Computed values

Calculations on a P_{Si}-Fᵢ pair in 4H-carborundum (4H polytype, charge +1, spin 1/2, on the quasi-cubic site of Si, about C1 symmetry, nucleus: C with 1 P at 1.80 Å and 3 Si at 1.89 to 1.93 Å, 2.65 Å from the atom with the most spin) with hybrid DFT (HSE06) (remark: this charge is never the stable one) yield an isotropic ¹³C hyperfine coupling constant of 15.6 MHz, an anisotropic ¹³C HFC A_aniso (A∥ = A_iso + 2A_aniso) of 2.88 MHz, a Voronoi atomic spin population ρ of 0.024 electrons, a s contribution to the site's PAW-sphere spin magnetisation of 0.002 electrons and a p-orbital spin population in the atom's PAW sphere of 0.012 electrons.
Calculations on N on C's site next to Sn on C's site in C in Fd-3m (charge 0, spin 1/2, about Cs symmetry, nucleus: C with 4 C at 1.49 to 1.56 Å, 1.49 Å from the atom with the most spin, mean of 2 alike) with DD-PBE0 on HSE06 geometries yield an isotropic ¹³C hyperfine coupling constant of -23.5 MHz, an anisotropic ¹³C HFC A_aniso (A∥ = A_iso + 2A_aniso) of 1.24 MHz and a Voronoi atomic spin population ρ of 0.002 electrons.